Calculated properties

r2SCAN+rVV10 gives PtSnTe in No. 29 a calculated band gap of 0.06 eV.
r²SCAN gives ThCo3Ni2 in No. 191 a calculated band gap of 0.00 eV.
r2SCAN0 predicts that Cs2NaLiF4 in No. 38 has a calculated band gap of 9.06 eV.
GW (G₀W₀@r2SCAN) gives TbH2Br in R-3m (remark: 4f levels left out) a calculated band gap of 3.29 eV.
HSE06 predicts that MgBeTe2 in No. 122 has a calculated band gap of 2.90 eV.
DD-r2SCANH with spin-orbit coupling gives SrLaZnTaO6 in No. 216 a calculated band gap of 5.56 eV.
HSEsol gives CsLuI4 in I41/a a calculated band gap of 4.94 eV.
rev-vdW-DF2 gives TlOCl in No. 166 a calculated band gap of 0.67 eV.
r2SCAN+rVV10 predicts that zircon-type TaBO4 has a calculated band gap of 4.08 eV.
r²SCAN gives LuRuGe in Pnma a calculated band gap of 0.00 eV.
r²SCAN predicts that Pt4AlSi in No. 129 has a calculated band gap of 0.00 eV.
HSE06 predicts that SrLu2ZnO5 in No. 71 has a calculated band gap of 4.29 eV.
HSE06 predicts that K2FeF4 in I4/mmm has a calculated band gap of 3.50 eV.
HSE06 gives Cs4Sn3Br12 in No. 166 a calculated band gap of 0.96 eV.
HSE06 predicts that K3Sc2Sb3 in C2/m has a calculated band gap of 1.23 eV.
r²SCAN gives CsNaMgO2 in No. 15 a calculated band gap of 3.91 eV.